Computed values

Compound; Space group; Method; Theoretical band-gap energy [eV]
Mg2InAl3Te4Se4; P2; HSE06; 2.4